AgC2N3 [Pnma], arsenic replacing carbon (As_C) (site 2 of 2), substitution level 1/16 / OFR2 (remark: doubtful: it includes the strain energy of another functional's geometry) / substitution energy: 1.9 eV
cubic Mg2Ge, yttrium replacing magnesium (Y_Mg), substitution level 1/32 / AM05 / substitution energy: -0.3 eV
ZrTi5C6 [C2/m], phosphorus replacing carbon (P_C) (site 1 of 2), substitution level 1/18 / PET-MAD-S 1.6 (machine-learned potential) / substitution energy: 0.3 eV
NbN [P-62m], titanium replacing niobium (Ti_Nb) (3-fold site), substitution level 1/18 / PBEsol / substitution energy: -0.9 eV
Pb8STe7 [P-1], indium replacing lead (In_Pb) (site 2 of 4), substitution level 1/16 / PET-OMat-S (machine-learned potential) / substitution energy: 0.3 eV
SrAg2Al5 [Immm], gold replacing silver (Au_Ag), substitution level 1/8 / BEEF-vdW (remark: doubtful: it includes the strain energy of another functional's geometry) / substitution energy: -1.0 eV
LaY2Ni9 [C2/m], cobalt replacing nickel (Co_Ni) (site 3 of 3), substitution level 1/27 / HSE06 (remark: doubtful: the cells may be in different spin or electronic states, so their differences needn't come from the stated change) / substitution energy: -3.2 eV
Ba2PtPd3Ga4 [C222], lithium replacing gallium (Li_Ga) (site 2 of 3), substitution level 1/12 / r²SCAN / substitution energy: 0.3 eV
TaNbW4 [P-3m1], lead replacing tantalum (Pb_Ta), substitution level 1/6 / r2SCAN+SOC (remark: doubtful: it includes the strain energy of another functional's geometry) / substitution energy: 3.0 eV
InAsS3, Si substituting for As in a sheet, 1 in 4 / HSE06 / substitution energy: -0.2 eV
MgZn6Se5Te2 [R3m], Au substituting for Zn (site 2 of 6), 1 in 18 / r²SCAN / substitution energy: 1.6 eV
Hf4Co7Ge6 [Im-3m], cadmium replacing germanium (Cd_Ge), substitution level 1/12 / HSE06 (remark: doubtful: it includes the strain energy of another functional's geometry) / substitution energy: 1.6 eV
ZnWN2 [P63mc], Ta substituting for W, 1 in 8 / r²SCAN / substitution energy: -1.1 eV
TiV2N [P4/nmm], Zr substituting for Ti, 1 in 8 / PBEsol / substitution energy: 0.4 eV
Mg2HgSe3 [Cc], cadmium replacing mercury (Cd_Hg), substitution level 1/6 / TM (remark: doubtful: it includes the strain energy of another functional's geometry) / substitution energy: -0.8 eV
ScCoGa3 [Pm-3m], lithium replacing gallium (Li_Ga) (14-fold site), substitution level 1/18 / PBEsol / substitution energy: -0.2 eV
KTl4Br5 [Immm], sulfur replacing bromine (S_Br) (site 1 of 3), substitution level 1/15 / r²SCAN / substitution energy: 2.6 eV
Mg2CdZnO4 [P-4m2], silver replacing zinc (Ag_Zn), substitution level 1/8 / HSE06 (remark: doubtful: it includes the strain energy of another functional's geometry) / substitution energy: 4.4 eV
NaNb3O8 [Pmmn], Zr substituting for Nb (4-fold site), 1 in 12 / r²SCAN / substitution energy: 0.8 eV
MnGaGe [P4/nmm], cobalt replacing germanium (Co_Ge), substitution level 1/8 / HSE06 (remark: doubtful: it includes the strain energy of another functional's geometry) / substitution energy: -0.1 eV
ScHf3Al8 [P3m1], Si substituting for Al (site 3 of 4), 1 in 24 / LDA (remark: doubtful: it includes the strain energy of another functional's geometry) / substitution energy: -0.2 eV
MnAl3 [I4/mmm], lead replacing aluminum (Pb_Al) (site 1 of 2), substitution level 1/27 / HSE06 (remark: doubtful: it includes the strain energy of another functional's geometry) / substitution energy: 1.5 eV
Hf4Co7Si6 [Im-3m], gold replacing cobalt (Au_Co) (6-fold site), substitution level 1/14 / vdW-DF-cx (remark: doubtful: it includes the strain energy of another functional's geometry) / substitution energy: 1.4 eV
Sr2TeH2 [I4/mmm], selenium replacing tellurium (Se_Te), substitution level 1/9 / PET-MAD-S 1.6 (machine-learned potential) / substitution energy: -0.3 eV
Sb2AsS2 [C2/m], palladium replacing sulfur (Pd_S) (3-fold site), substitution level 1/12 / r2SCAN+rVV10 / substitution energy: 1.0 eV
In2GaAl3P6 [Pm], Ge substituting for In (site 2 of 2), 1 in 4 / PET-OMat-S (machine-learned potential) / substitution energy: 0.7 eV
Ni4AgIn [F-43m], Co substituting for Ni, 1 in 16 / PET-OMat-S (machine-learned potential) / substitution energy: 0.4 eV
Ag2SnTe3 [Cc], selenium replacing tellurium (Se_Te) (site 3 of 3), substitution level 1/18 / vdW-DF3-opt2 (remark: doubtful: it includes the strain energy of another functional's geometry) / substitution energy: -0.2 eV
Zr3SSe3Te2 [P3m1], Sc substituting for Zr (site 3 of 3), 1 in 12 / rev-vdW-DF2 (remark: doubtful: it includes the strain energy of another functional's geometry) / substitution energy: -0.3 eV
PbO2 [Pnma], gold replacing lead (Au_Pb), substitution level 1/8 / r²SCAN / substitution energy: 3.7 eV
ZrTeS4 [Pmn21], arsenic replacing sulfur (As_S) (site 1 of 4), substitution level 1/16 / r2SCAN+D3(BJ) / substitution energy: 2.3 eV
Co3Si [P63/mmc], chromium replacing cobalt (Cr_Co), substitution level 1/18 / HSE06 (remark: doubtful: it includes the strain energy of another functional's geometry) / substitution energy: -9.6 eV